Compound  Space group  Case  Theory  Remark  Result
copper magnesium oxide (Cu<sub>23</sub>MgO<sub>24</sub>)  P-1, #2  -  r2SCAN+U  -  magnetic moment 0.00 μB/atom
La3ZnO  Cmcm  -  r2SCAN+rVV10  -  bulk modulus B<sub>0</sub> 58 GPa
Ag1 As1 Ca1 O4  Pnma, #62  -  DFT (r2SCAN)  -  calculated VBM–CBM gap 2.15 eV
σ-Ta<sub>11</sub>Al<sub>4</sub>  -  (110) face  DFT (r2SCAN)  -  surface formation energy 2.50 J/m2
epsilon-Hf<sub>3</sub>N<sub>2</sub>  -  (01-15) face  r2SCAN+rVV10  -  surface formation energy 2.09 J/m2
nickel titanium tin fluoride (NiTi<sub>8</sub>Sn<sub>7</sub>F<sub>48</sub>)  Fm-3m, #225  -  PBE0  -  calculated VBM–CBM gap 4.66 eV
hafnium copper silicide (HfCuSi<sub>2</sub>)  P4/nmm, #129  -  DFT (r2SCAN)  -  magnetic moment 0.00 μB/atom
Ag2Mo2O7  P-1  -  DFT (r2SCAN)  -  electron polaron level depth (E<sub>CBM</sub> − ε<sub>pol</sub>) 0.80 eV; electron self-trapping energy 0.28 eV
C4 N1 Nb1 Ti4  C2/m, #12  -  DFT (r2SCAN)  -  V/N 10.2 Å^3/atom
Ag2 O7 P2 Zn1  P4<sub>2</sub>/mnm, #136  -  DFT (r2SCAN)  -  formation energy of a surface O vacancy 3.40 eV
ordered HfGa<sub>1.5</sub>Al<sub>0.5</sub>  Cmmm, #65  -  DFT (r2SCAN)  -  bulk modulus B<sub>0</sub> 116 GPa
1T-TiS<sub>2</sub>  -  Ag<sub>i</sub>  a hydrogen-like model (on r2SCAN+rVV10's band mass)  a hydrogen-like estimate  position of the defect's donor level below E<sub>CBM</sub> 0.00 eV; deepest defect level measured from the nearest band edge 0.00 eV